Simulation summary

| crystal | space group | system | method | remark | result | experiment |
|---|---|---|---|---|---|---|
| Ta-Au-Al compound Ta2AuAl | No. 139 | - | DFT (r2SCAN) | - | resistivity from phonons at 300 K (in the basal plane) 11.07 μΩ cm; resistivity from phonons at 300 K (along c) 27.88 μΩ cm; electron-phonon coupling constant λ 0.348; electrons' mean free path at 300 K 9.561 nm | - |
| YScNi4Ga2 | P-6m2 | - | DFT (r2SCAN) | - | resistivity from phonons at 300 K (in the basal plane) 16.23 μΩ cm; resistivity from phonons at 300 K (along c) 39.59 μΩ cm; electron-phonon coupling constant λ 0.356; electrons' mean free path at 300 K 6.044 nm | - |
| ZrNb2N3 (zirconium niobium nitride) | No. 187 | - | DFT-PBEsol | - | resistivity from phonons at 300 K (in the basal plane) 24.21 μΩ cm; resistivity from phonons at 300 K (along c) 41.05 μΩ cm; electron-phonon coupling constant λ 0.294; electrons' mean free path at 300 K 8.066 nm | - |
| Fe2P-type Pd2Si | - | - | DFT (r2SCAN) | - | resistivity from phonons at 300 K (in the basal plane) 24.50 μΩ cm; resistivity from phonons at 300 K (along c) 17.92 μΩ cm; electron-phonon coupling constant λ 0.357; electrons' mean free path at 300 K 9.107 nm | resistivity = 18.9 μΩ cm (Fe2P type, single crystal, in the basal plane, 298 K), resistivity = 13.7 μΩ cm (Fe2P type, single crystal, along c, 298 K) |
| Hf2Zr2N3 (hafnium zirconium nitride) | No. 139 | - | DFT (r2SCAN) | - | resistivity from phonons at 300 K (in the basal plane) 46.89 μΩ cm; resistivity from phonons at 300 K (along c) 39.72 μΩ cm; electron-phonon coupling constant λ 0.822; electrons' mean free path at 300 K 3.883 nm | - |
| Cd-La-Zn-In compound CdLaZnIn2 | No. 107 | - | DFT (r2SCAN) | - | resistivity from phonons at 300 K (in the basal plane) 17.24 μΩ cm; resistivity from phonons at 300 K (along c) 58.91 μΩ cm; electron-phonon coupling constant λ 0.333; electrons' mean free path at 300 K 12.61 nm | - |
| Ru2AuAl3 | P4/mmm | - | DFT (r2SCAN) | - | resistivity from phonons at 300 K (in the basal plane) 5.974 μΩ cm; resistivity from phonons at 300 K (along c) 8.328 μΩ cm; electrons' mean free path at 300 K 28.23 nm | - |
| V2InC (vanadium indium carbide) | No. 194 | - | DFT (r2SCAN) | - | resistivity from phonons at 300 K (in the basal plane) 23.10 μΩ cm; resistivity from phonons at 300 K (along c) 35.26 μΩ cm; electron-phonon coupling constant λ 0.328; electrons' mean free path at 300 K 5.454 nm | - |
| Pt-Rh compound PtRh2 | No. 164 | lattice parameters set to PtPd2 values | DFT-PBEsol | - | resistivity from phonons at 300 K (in the basal plane) 7.936 μΩ cm; resistivity from phonons at 300 K (along c) 9.754 μΩ cm; electron-phonon coupling constant λ 0.471; electrons' mean free path at 300 K 5.094 nm | - |
| Ag | Fm-3m | +1.5% biaxial strain in the (111) plane | DFT (r2SCAN) | - | resistivity from phonons at 300 K (in the basal plane) 1.963 μΩ cm; resistivity from phonons at 300 K (along c) 1.865 μΩ cm; electron-phonon coupling constant λ 0.153; electrons' mean free path at 300 K 45.96 nm | unstrained Ag (Fm-3m): resistivity = 1.59 μΩ cm (bulk), electron–phonon coupling constant = 0.13 (recommended thermodynamic lambda); unstrained Ag (fcc, Fm-3m): resistivity = 1.63 μΩ cm |
| MgLaNi2Ge2 (magnesium lanthanum nickel germanide) | No. 164 | - | DFT-PBEsol | - | resistivity from phonons at 300 K (in the basal plane) 41.02 μΩ cm; resistivity from phonons at 300 K (along c) 81.09 μΩ cm; electron-phonon coupling constant λ 1.061; electrons' mean free path at 300 K 3.178 nm | - |
| Zr2BS | No. 194 | - | DFT-PBEsol | - | resistivity from phonons at 300 K (in the basal plane) 24.77 μΩ cm; resistivity from phonons at 300 K (along c) 90.70 μΩ cm; electron-phonon coupling constant λ 0.462; electrons' mean free path at 300 K 4.699 nm | - |
| BaLaAg2Sb2 | P-3m1 | - | DFT (r2SCAN) | - | resistivity from phonons at 300 K (in the basal plane) 85.56 μΩ cm; resistivity from phonons at 300 K (along c) 941.7 μΩ cm; electron-phonon coupling constant λ 0.524; electrons' mean free path at 300 K 2.789 nm | - |
| TiTa2WN4 (titanium tantalum tungsten nitride) | No. 156 | - | DFT-PBEsol | doubtful | resistivity from phonons at 300 K (in the basal plane) 40.15 μΩ cm; resistivity from phonons at 300 K (along c) 365.6 μΩ cm; electron-phonon coupling constant λ 0.180; electrons' mean free path at 300 K 8.028 nm | - |
| Ti-Al compound TiAl4 | No. 166 | - | DFT (r2SCAN) | - | resistivity from phonons at 300 K (in the basal plane) 8.783 μΩ cm; resistivity from phonons at 300 K (along c) 42.68 μΩ cm; electron-phonon coupling constant λ 0.499; electrons' mean free path at 300 K 10.72 nm | - |
| NiAg3 | I4/mmm | - | DFT (r2SCAN) | - | resistivity from phonons at 300 K (in the basal plane) 3.478 μΩ cm; resistivity from phonons at 300 K (along c) 2.949 μΩ cm; electron-phonon coupling constant λ 0.094; electrons' mean free path at 300 K 34.03 nm | - |
| Mg-Ir-Au compound Mg6Ir2Au | No. 164 | - | DFT (r2SCAN) | - | resistivity from phonons at 300 K (in the basal plane) 16.09 μΩ cm; resistivity from phonons at 300 K (along c) 23.66 μΩ cm; electron-phonon coupling constant λ 0.496; electrons' mean free path at 300 K 11.51 nm | - |
| Ti3TaAl2C2 (titanium tantalum aluminum carbide) | No. 156 | - | DFT (r2SCAN) | - | resistivity from phonons at 300 K (in the basal plane) 15.96 μΩ cm; resistivity from phonons at 300 K (along c) 46.42 μΩ cm; electron-phonon coupling constant λ 0.198; electrons' mean free path at 300 K 11.30 nm | - |
| Ru-Ni compound Ru2Ni | No. 139 | - | DFT (r2SCAN) | - | resistivity from phonons at 300 K (in the basal plane) 10.57 μΩ cm; resistivity from phonons at 300 K (along c) 17.72 μΩ cm; electron-phonon coupling constant λ 0.610; electrons' mean free path at 300 K 4.738 nm | - |
| Zn4CuSi (zinc copper silicide) | No. 123 | - | DFT (r2SCAN) | - | resistivity from phonons at 300 K (in the basal plane) 7.461 μΩ cm; resistivity from phonons at 300 K (along c) 8.318 μΩ cm; electron-phonon coupling constant λ 0.394; electrons' mean free path at 300 K 15.03 nm | - |
| Ba-Cu compound BaCu3 | No. 166 | - | DFT (r2SCAN) | - | resistivity from phonons at 300 K (in the basal plane) 15.52 μΩ cm; resistivity from phonons at 300 K (along c) 72.08 μΩ cm; electron-phonon coupling constant λ 0.299; electrons' mean free path at 300 K 9.308 nm | - |
| Nb5MoSn2 | P-4m2 | - | DFT-PBEsol | doubtful | resistivity from phonons at 300 K (in the basal plane) 155.1 μΩ cm; resistivity from phonons at 300 K (along c) 220.0 μΩ cm; electron-phonon coupling constant λ 1.322; electrons' mean free path at 300 K 0.991 nm | - |
| Ti-W compound TiW5 | No. 164 | - | DFT-PBEsol | - | resistivity from phonons at 300 K (in the basal plane) 4.750 μΩ cm; resistivity from phonons at 300 K (along c) 5.607 μΩ cm; electron-phonon coupling constant λ 0.190; electrons' mean free path at 300 K 20.26 nm | - |
| Ti2AlC MAX phase | No. 194 | - | DFT-PBEsol | - | resistivity from phonons at 300 K (in the basal plane) 8.359 μΩ cm; resistivity from phonons at 300 K (along c) 34.08 μΩ cm; electron-phonon coupling constant λ 0.151; electrons' mean free path at 300 K 15.95 nm | resistivity = 22.6 μΩ cm (298 K, electrical conductivity) |
| Hf-Zr-Ag compound HfZr2Ag | No. 123 | - | DFT (r2SCAN) | - | resistivity from phonons at 300 K (in the basal plane) 33.66 μΩ cm; resistivity from phonons at 300 K (along c) 57.47 μΩ cm; electron-phonon coupling constant λ 0.351; electrons' mean free path at 300 K 5.317 nm | - |
| Ca2AgAl7 | P4mm | - | DFT (r2SCAN) | - | resistivity from phonons at 300 K (in the basal plane) 9.996 μΩ cm; resistivity from phonons at 300 K (along c) 149.7 μΩ cm; electron-phonon coupling constant λ 0.227; electrons' mean free path at 300 K 17.30 nm | - |
| Y-Cu-Al compound Y3CuAl5 | No. 189 | - | DFT (r2SCAN) | - | resistivity from phonons at 300 K (in the basal plane) 35.56 μΩ cm; resistivity from phonons at 300 K (along c) 47.06 μΩ cm; electron-phonon coupling constant λ 0.473; electrons' mean free path at 300 K 5.982 nm | - |
| Ca-Mg-Cu compound CaMgCu | No. 129 | - | DFT (r2SCAN) | - | resistivity from phonons at 300 K (in the basal plane) 7.295 μΩ cm; resistivity from phonons at 300 K (along c) 15.69 μΩ cm; electron-phonon coupling constant λ 0.256; electrons' mean free path at 300 K 13.82 nm | - |
| MgHf4InN2 (magnesium hafnium indium nitride) | No. 187 | lattice parameters set to MgTi4InN2 values | DFT-PBEsol | - | resistivity from phonons at 300 K (in the basal plane) 29.64 μΩ cm; resistivity from phonons at 300 K (along c) 56.50 μΩ cm; electron-phonon coupling constant λ 0.428; electrons' mean free path at 300 K 7.809 nm | - |
| BaAuP (barium gold phosphide) | No. 194 | - | DFT-PBEsol | doubtful | resistivity from phonons at 300 K (in the basal plane) 51.76 μΩ cm; resistivity from phonons at 300 K (along c) 132.1 μΩ cm; electron-phonon coupling constant λ 0.152; electrons' mean free path at 300 K 12.74 nm | - |
| TiVAs (titanium vanadium arsenide) | No. 129 | - | DFT (r2SCAN) | - | resistivity from phonons at 300 K (in the basal plane) 29.70 μΩ cm; resistivity from phonons at 300 K (along c) 120.7 μΩ cm; electron-phonon coupling constant λ 0.431; electrons' mean free path at 300 K 6.550 nm | - |
| TaNiSi (tantalum nickel silicide) | No. 189 | - | DFT (r2SCAN) | - | resistivity from phonons at 300 K (in the basal plane) 193.2 μΩ cm; resistivity from phonons at 300 K (along c) 70.05 μΩ cm; electron-phonon coupling constant λ 0.707; electrons' mean free path at 300 K 2.315 nm | - |